- hexagonal SiC (P$\bar{6}$m2, No. 187): DFT (LDA) (remark: doubtful: it includes the strain energy of another functional's geometry) energy relative to zinc blende 1281 meV atom⁻¹
- hexagonal GaP (P$\bar{6}$m2, No. 187): PET-OMat-S (machine-learned potential) energy relative to zinc blende 550.1 meV atom⁻¹